crystal  symmetry  case  method  CQ(⁶⁹Ga) [MHz]  quadrupole asymmetry parameter  atomic spin population (Voronoi partitioning) [electrons]  Ns↑ − Ns↓ in the atom's PAW sphere [electrons]  p contribution to the site's PAW-sphere spin magnetisation [electrons]  d contribution to the site's PAW-sphere spin magnetisation [electrons]
wurtzite GaN  P6_3mc  (Sc_Ga–V_Ga) defect complex, charge 0, spin 3/2, about Cs symmetry, nucleus: Ga with 4 N at 1.93 to 1.94 Å, 1.94 Å from the atom with the most spin, mean of 2 alike  HSE06 hybrid DFT  8.26  0.33  -0.001  -0.005  -0.009  0.010
β-Ga2O3  C2/m  (Be_Ga–Cl_O) defect complex, charge +1, spin 1/2, on the Ga site with 4 O at a mean 1.84 Å and the O site with 3 Ga at a mean 1.91 Å, about C1 symmetry, nucleus: Ga with 4 O at 1.81 to 1.89 Å, 3.16 Å from the atom with the most spin  HSE06 hybrid DFT  25.0  0.77  -0.003  -0.002  -0.004  0.001